1. GeSi₂ (space group P3̄m1, #164): HSE06@PBE theoretical minimum vertical band gap 1.860 eV
2. CsCrAsPTe7 (space group P1): DFT-PBE mean nearest-neighbour (NN) distance of arsenic for a coordination number of 4 2.715 angstrom